Calculated properties

rev-vdW-DF2 gives the band of the symmetric Mo-C stretch of CH3 bonded to three Mo (one mode per cell) at the reacting site after the step NMe2* → NMe* + CH3* (earlier: NMe2 is adsorbed alone) on pristine Mo(110) (lateral cell size 1.1 nm²) (remark: not checked against measurements; the product may have lower forms) an out-of-plane IR intensity per cell of 0.1 km/mol.
binary-encounter-Bethe (BEB) theory on G0W0 levels//ωB97X-D3(BJ) gives gaseous InMe2(NMe3) (name: dimethyl(trimethylamine)indium) (remark: not checked against measurements) a total electron ionization cross section at 8 eV of 0.551 Å², a total electron ionization cross section at 10 eV of 1.34 Å², a total electron ionization cross section at 12 eV of 2.35 Å², a total electron ionization cross section at 15 eV of 4.67 Å², a total electron ionization cross section at 20 eV of 9.58 Å² and a total electron ionization cross section at 30 eV of 16.8 Å².
HSE06 (relaxed in HSE06) gives H_i in a-InGaSnZnO (In:Ga:Sn:Zn = 2:1:1:2) (sample #2, 145 atoms) (remark: a learned potential made the glass; not checked against measurements; the RPA puts such levels lower in energy) a thermodynamic transition level (+1/-1) below E$_{C}$ (most favorable site per charge state, only hydride configurations at q = -1) of -1.20 eV and an energy separation E$_{C}$ − E$_{T}$ for the +1/-1 transition between the lowest-energy sites of the two charge states of -0.71 eV.
r²SCAN on r²SCAN+rVV10 geometries predicts that a surface Ti atom (bonded to 5 N, and to Cl of the adsorbate; level with the adsorbate-free surface's top heavy atom; one of 2 alike) beside intact adsorbed SOCl2 on clean (100) surface of TiN (surface concentration Γ = 0.86 nm⁻²) (remark: partly dissociated, with a bond stretched by over 18%; at best metastable, as a reacted form is lower) has a Bader effective charge of titanium in the ground state of 1.89 e and a Bader atomic charge q(Ti) in the core-hole final state, hole charge counted of 1.51 e.
rev-vdW-DF2//r²SCAN+rVV10 predicts that the etch step (*N)3Si(NH2) + HF(g) + HF(g) → (*N)3SiF + HF(g) + NH3(g) (HF replacing NH2, with a second HF as the proton's relay) on amorphous Si$_{3}$N$_{4}$ slab bearing 4.3 NH$_{2}$ and 4.3 NH per square nanometer of surface (at the silicon atom originally bound to nitrogen at 1.72, 1.75, 1.77 and 1.77 Å, with the 1.72 Å bond being cleaved, 1.16 nm² slab model) (remark: r2SCAN+rVV10 missed its lab check on barriers; a higher saddle may lie on the way; its edge-sharing tetrahedra may be unusually reactive; one patch of a glass that a learned potential made; one site of one small amorphous model; the saddle covers only a later part of the step; the surface is metastable, as it has a lower form) has an E(TS) − E(separated reactants) of -0.71 eV.
transition-state theory on RPBE with PBEsol's prefactor gives a single Sb adatom at an A step (with a square microfacet) of Hf(0001) (remark: the same calculation in r2SCAN+rVV10 missed its lab check on barriers; the program warned about an electronic state; the slab's magnetism may be an artefact; only a scale, as the barrier is under 3 kT) a rate constant k(100 °C) per path for terrace hops of 6.9e+10 s⁻¹, a rate constant k(250 °C) per path for terrace hops of 1.6e+11 s⁻¹ and a rate constant k(400 °C) per path for terrace hops of 2.6e+11 s⁻¹.
HSE06 on r²SCAN+rVV10 geometries gives strontium- and hafnium-codoped wurtzite AlN, with 12.5% and 12.5% of cation sites occupied, respectively (zero pressure, one Al$_{36}$Sr$_{6}$Hf$_{6}$N$_{48}$ SQS) (remark: this method missed its lab check) a theoretical E$_{g}$ (counting any defect levels) of 2.54 eV.
r²SCAN+rVV10 gives a Ni monomer on Pt(111) a distance to the closest Pt atom at the transition state for the easiest surface hop of 2.37 Å, a vertical distance above the clean surface's outermost atom at the saddle of the minimum-barrier hop of 1.80 Å, a net atomic charge from Bader analysis at the saddle of the easiest hop of 0.53 e and a magnitude of the adatom's Hirshfeld magnetic moment (spin only) at the easiest hop's transition state of 1.31 μB.
PBEsol on r²SCAN+rVV10 geometries predicts that a shorted capacitor of polar (Pca21) Hf0.5Zr0.5O2 (001) between O-ended IrO2(100) electrodes (8 cation planes thick, ordered alloy, rutile IrO2 strained to fit the film, abrupt single-domain model, polarization counted from cubic fluorite, with 1/2 O added for each outermost cation at its top interface, polarized toward the top interface) (remark: the same calculation in HSE06 missed its lab check; an electrode reconstructed) has an n-type Schottky barrier with polarisation pointing away from the interface of 3.20 eV, an n-type Schottky barrier with polarisation pointing towards the interface of 3.88 eV, a p-type Schottky barrier with polarisation pointing away from the interface of 0.89 eV and a Schottky barrier for holes Φ$_{Bp}$ (P toward the contact) of 0.20 eV.
HSE06 ΔSCF on r²SCAN geometries predicts that a substitutional Sn impurity neighboring a substitutional Mg impurity in diamond (C) (charge 0, atom: C with 3 C at 1.49 to 1.61 Å, 1 Mg at 1.85 Å and 1 Sn at 2.32 Å, 1.8 Å from the defect) (remark: such values missed their lab check; one k-point can split like atoms by about 0.3 eV) has a change in carbon 1s binding energy from its perfect-crystal value of -1.80 eV.
ωB97M-V//r²SCAN+rVV10 gives EtSH adsorbed on hydroxylated tetragonal SrTiO3(001), SrO-ended, with 3.3 OH that bridge two Sr and 3.3 lattice OH per nm² (coverage 0.83 per nm², reacted: split into C2H5S (on Sr) and H (on O), 1 S-H bond opened) (remark: not checked against measurements; the real surface's reconstruction is left out; the surface is metastable, as it has a lower form; other products may be lower) a reaction energy for chemisorption from the gas, with reaction at the surface (negative = exothermic) of -1.23 eV.
ωB97X-D3(BJ) predicts that the homogeneous gas reaction in which CoCl$_{2}$ oxidatively adds CH$_{4}$ to afford CoH(CH$_{3}$)Cl$_{2}$ (remark: spin-contaminated; a species has a lower, rearranged form) has a carbon–hydrogen distance across the broken bond in the product of 2.59 Å, a Mayer's bond order for the ruptured carbon-hydrogen bond in the reaction product of 0.02, a newly formed Co–C bond distance in the product of 1.91 Å, a MBO(Co–C) for the new bond in the product of 0.94, a newly formed Co–H bond distance in the product of 1.42 Å and a MBO(Co–H) for the new bond in the product of 0.88.
r²SCAN+rVV10 predicts that a shorted capacitor of wurtzite Al0.67Sc0.33N (0001) between Ti-ended TiN(111) electrodes (8 cation planes thick, ordered alloy with zigzag chains of the rarer cation, rock-salt TiN strained to fit the film, single domain, with Si in place of all the outermost cations at its top interface, polarized away from the top interface, at the interface that the polarization points away from) (remark: not checked against measurements; the electrode is strained by up to 5.6%; an interface reacted) has an interfacial separation (outermost film cations to first electrode plane) of 2.43 Å, an out-of-plane buckling of the electrode's atomic layer adjacent to the film of 0.24 Å, an electrode Bader charge (half nearest the interface) of 10.75 e/nm², a mean Bader charge on the outermost nitrogen atoms of the film of -1.99 e and a z(outermost N) − z(outermost cations) in the film (z pointing outward) of 1.23 Å.
r²SCAN+rVV10 predicts that the reaction Si-O + H2 → Si-H + H-O of one molecule with one Si-O bond in amorphous-phase Zn$_{2}$SiO$_{4}$ (at one 1.62 Å bond picked for a low transition state, with the attacked Si bonded to 4 O, and the leaving O to 1 Si and 2 Zn at angles of 120° and 141° to the bond, before the molecule comes) (remark: a learned potential made the glass) has a net Bader charge of the silicon atom under attack of 3.23 e and a Bader charge on the leaving O atom of -1.49 e.
DFT-r2SCAN gives a Zn atom (bonded to 4 O at 1.96 to 2.05 Å) in amorphous Ga-Zn oxide (Ga:Zn = 1:5) (defect-free, quenched sample 5) (remark: such values missed their lab check; a learned potential made the glass) a ⁶⁷Zn quadrupole coupling constant (C_Q) of 19.1 MHz and an asymmetry parameter of the nuclear quadrupole interaction of 0.86.
r²SCAN+rVV10//rev-vdW-DF2 gives the reaction CHCOH* → CCOH* + H* on Al/Ru-terminated RuAl(110) (remark: not checked against measurements; the slab's lower magnetic state isn't used) a reaction energy relative to isolated adsorbed species, without coadsorbate interactions of 0.17 eV.
DD-PBE0 gives O_i defect in amorphous In-Zn oxide, cation ratio In:Zn = 1:5 (site that relaxes to a peroxide ion in charge state 0, with one O bonded to two In at 2.16 and 2.21 Å and the second O to two Zn at 1.97 and 2.00 Å, E$_{F}$ = E$_{CBM}$, μ referenced to ½O$_{2}$) (remark: a learned potential made the glass; not checked against measurements, and a related check on crystals missed; one site in one model; includes a lasting rearrangement of the glass) a formation energy in charge state -2 of -1.78 eV.
HSE06 ΔSCF gives an O atom (bonded to 2 Si at 1.65 Å with an angle of 143°; 1.7 Å from the defect's centre; at the interface) at a Si dangling bond (backed by two Si and one O) (charge 0; spin moment 1 μB; 0.6 Å into the Si from the interface) in a stack of HfSiO$_{4}$ on (001)-oriented Si (remark: atoms' shifts narrowly missed their lab check; one small model of the interface; the mean of any spin-split line) an O 1s core-level shift with respect to the mean binding energy in the interior of a-HfSiO$_{4}$ without the defect of -0.45 eV.
DFT-r2SCAN predicts that an O vacancy holding one H (charge -1; with two electrons trapped on metals) in indium gallium oxide (amorphous, 1 In per 2 Ga) (remark: not checked against measurements; a learned potential made the glass; without the cell's charged background, about 0.2 eV higher per unit of positive charge; with the core hole its sign may differ; some sites may ionize in a larger cell; some sites aren't minima in HSE06; some sites include a lasting rearrangement of the glass; most sites are probably less stable than at charge +1) has an average over 25 defect sites of the mean initial-state O 1s core-level binding-energy shift of O atoms within 4 Å of the defect, relative to the same atoms without the defect of -0.06 eV, an initial-state O 1s binding energy shift (averaged over O atoms within 4 Å of the defect, relative to the same atoms in the defect-free structure, minimum of 25 sites) of -0.22 eV and an initial-state ΔE$_{B}$(O 1s) (mean for the defect's O neighbors within 4 Å, referenced to the same atoms in the defect-free cell, highest of 25 sites) of 0.19 eV.
ωB97X-D3(BJ) gives the gas-phase ligand exchange NiCl2 + Si(CH3)3(N(CH3)2) → Ni(N(CH3)2)Cl + SiCl(CH3)3 a reacting Ni-Cl bond length in reactant 1 of 2.07 Å, a BO_Mayer(Ni–Cl) of the reacting bond in reactant 1 of 1.15, a Hirshfeld charge of Ni in the first reactant of 0.41 e, a length of the reacting Si–N bond in the second reactant of 1.74 Å, a Mayer bond index for the Si-N bond that reacts in the second reactant of 1.07 and a net atomic charge of Si in the second reactant from Hirshfeld analysis of 0.41 e.
r²SCAN on r²SCAN+rVV10 geometries predicts that a free-standing (111) slab of polar orthorhombic (Pca21) HfO$_{2}$ with 6 cation layers (polar axis c, with 1 × (OH⁻ added on the positive face and H⁺ added on the negative face), doped with 2 N for O and 1 O vacancy per 45 Å² cell, dopants in the outermost cation layer at the polarization's positive face) (remark: the same calculation in r2SCAN+rVV10 missed its lab check; includes a lasting rearrangement of the host; the doped film is only metastable with the dopants in the middle) has a seg. energy w.r.t. film centre (negative = favourable) of -1.185 eV per N.
HSE06 on r²SCAN geometries predicts that a Zn atom (bonded to 3 O and 1 H; to 4 O without the defect; 2.14 Å from the defect) at an O vacancy holding one H (charge +1; as H on metal; the missing O was bonded to 4 Zn; nearest metals Zn at 1.9 Å, Zn at 2.0 Å, Zn at 2.1 Å, Zn at 2.7 Å and Zn at 3.4 Å) in indium zinc oxide (amorphous, 1 In per 3 Zn) (remark: such values missed their lab check; a learned potential made the glass) has a ⁶⁷Zn quadrupole coupling constant (C_Q) of 35.1 MHz.
PBEsol on HSE06 geometries gives a N monovacancy neighboring a substitutional C impurity at the N site in h-BN [P6$_{3}$/mmc, No. 194] (at the measured lattice, charge +1, spin 1/2, about Cs symmetry, nucleus: B with 2 N at 1.40 to 1.41 Å, 2.85 Å from the atom with the most spin) an isotropic ¹¹B hyperfine coupling constant of -3.57 MHz, a ¹¹B anisotropic hyperfine constant b (A∥ = a + 2b) of 0.50 MHz, an e²qQ/h for ¹¹B of -3.72 MHz and a ∫(ρ↑ − ρ↓) dV over the atom's Voronoi cell of -0.001 electrons.
DFT-HSE06 gives S-decorated O vacancy near the interface of amorphous SiO$_{2}$ on amorphous InGaZnO$_{4}$ (6.4 Å deep in a-InGaZnO$_{4}$, measured from interface 1) (remark: one site in one model; a nearby site is lower; a lower state of another sort isn't counted; a lower structure may be missing; the passivant doesn't stay bonded at the defect; includes a wider rearrangement of the stack; an unsure charge correction; not checked against measurements) an E$_{b}$(S) at E$_{F}$ = E$_{V}$ of a-InGaZnO$_{4}$ (vs. free S atom, E$_{b}$ > 0 means bound) of 10.90 eV and an energy gain on capture of a free S atom (positive if bound), Fermi level at the centre of the a-InGaZnO$_{4}$ gap of 5.66 eV.
r²SCAN+rVV10 gives a single Co adatom on Ru(0001) with W in a quarter of its top layer (remark: this method missed its lab check on metal adatoms; the added element's arrangement is assumed) an adsorption energy relative to the free atom (negative = bound) of -4.195 eV.
HISS predicts that an O vacancy with added NH near the interface of amorphous HfO2 on amorphous In2O3 (5.4 Å into the amorphous HfO2 from interface 1) (remark: one site in one model; a metastable level in HSE06; the passivant doesn't stay bonded at the defect; includes a wider rearrangement of the stack; an unsure charge correction; its depth differs with its charge; the same calculation in HSE06 missed its lab check) has a thermodynamic charge-state transition energy (+6/+5) measured from the valence band top of amorphous In$_{2}$O$_{3}$ of 2.68 eV and a thermodynamic charge-state transition energy (+5/+4) measured from the valence band top of amorphous In$_{2}$O$_{3}$ of 1.51 eV.
optB86b-vdW on r²SCAN geometries gives Zr diffusion via vacancies in NbN [P-6m2, No. 187] (Nb sublattice, paired with V_Nb, rich limits at the elemental references or the onset of spontaneous vacancy formation, other compounds not considered) (remark: the same calculation in r2SCAN missed its lab check; diffusion in real samples may be far faster) a Q with thermal equilibrium vacancies (Nb-rich limit) of 6.45 eV and a Q with thermal equilibrium vacancies (N-rich limit) of 3.78 eV.
r²SCAN+rVV10 gives a single CuInP$_{2}$S$_{6}$-type layer of AgAlP$_{2}$Se$_{6}$ (relaxed from a polar start, dipole up) (remark: not checked against measurements; it has no polar well) a thickness from atomic positions (z$_{max}$ − z$_{min}$) of 3.40 Å and an electric potential of the vacuum above relative to the vacuum below of 0.001 V.
optB88-vdW on rev-vdW-DF2 geometries predicts that an ordered monolayer of the carboxylic acid C12H24O3 (R-COOH → RCOO* + H*, R = 11-hydroxyundecyl, H* on a surface anion) on pristine (10-10) surface of wurtzite ZnO (molecules packed at 3.98 per nm², 2 to a cell) (remark: not checked against measurements) has an energy change per molecule on reaction of the gas with the uncoated surface (negative if energy is released) of -3.46 eV.
DFT-PBEsol predicts that the band of the Hf-C stretch of CH3 bonded to Hf (mixed with the torsion of OH bonded to Si; one mode per cell) at the reacting site after the step O-H* + Hf(MeCp)2Me(OMe) → O-Hf(MeCp)2Me* + MeOH on OH-terminated α-cristobalite SiO$_{2}$(101) with 4.9 single Si-OH groups per nm² (lateral cell size 1.6 nm²) (remark: not checked against measurements; the product may have lower forms; rough, from few k-points) has an IR intensity per cell summed over both in-plane directions of 36 km/mol.
RPBE gives a single adsorbed magnesium atom on bare (0001)-oriented theta-TaN terminated by its tantalum plane (not reacted with the substrate) (remark: the same calculation in r2SCAN+rVV10 missed its lab check) a binding energy relative to the free atom (positive = bound) of 1.93 eV.
PBE0-D3(BJ)/SMD//B3LYP-D4 with no outer waters gives the aqueous conversion of [Cd(C4H4O6)(H2O)5] (capped trigonal prismatic, singlet, ligand bound by 1 alcohol OH and 1 carboxyl O, protonated at alcohol O and coordinated alcohol O) to [Cd(C4H4O6)(H2O)4] (octahedral, singlet, ligand bound by 2 carboxyl O, protonated at alcohol O ×2) (balanced by liquid water; ligand, in any protonation state: L-tartrate) (remark: not checked against measurements) a standard Gibbs energy change (ΔG°, 25 °C) of -15.1 kJ mol⁻¹.